First-principles data

Compound	Symmetry	Functional	Result	experiment
PdSn4	Ccce	r²SCAN+rVV10	density 8.13 g/cc; E_hull (compound itself excluded from the hull) 29 meV per atom; cohesive energy of the solid 3.85 eV per atom; density of states at the Fermi level 0.31 per eV per atom	-
beta-WB	Cmcm	r2SCAN	density 15.63 g/cc; E_hull (compound itself excluded from the hull) 14 meV per atom; cohesive energy of the solid 7.44 eV per atom; density of states at the Fermi level 0.38 per eV per atom	density = 16 g/cm³ (β); WB (tetragonal, I41/amd): cohesive energy = 7.73 eV per atom (atomization energy from thermochemical data at 298 K)
Ag4GeTe4	Cmcm	r2SCAN	density 6.46 g/cc; E_hull (compound itself excluded from the hull) 46 meV per atom; cohesive energy of the solid 2.77 eV per atom; density of states at the Fermi level 0.04 per eV per atom	-
WTeSe	C2/m	r²SCAN+rVV10	density 9.03 g/cc; E_hull (compound itself excluded from the hull) 16 meV per atom; cohesive energy of the solid 4.88 eV per atom; density of states at the Fermi level 0.23 per eV per atom	-
Sc2Sn2O7	C2/m	r2SCAN	density 4.61 g/cc; E_hull (compound itself excluded from the hull) 174 meV per atom; cohesive energy of the solid 5.73 eV per atom	-
alpha-Hf2O(PO4)2	-	r2SCAN	density 5.51 g/cc; E_hull (compound itself excluded from the hull) -23 meV per atom; cohesive energy of the solid 6.59 eV per atom	-
Ho3Sc2S7	Cm	PBEsol	density 5.53 g/cc; E_hull (compound itself excluded from the hull) 13 meV per atom; density of states at the Fermi level 0.13 per eV per atom	-
Fe2WO6	P42/mnm	r²SCAN+U	density 6.73 g/cc; E_hull (compound itself excluded from the hull) 13 meV per atom	-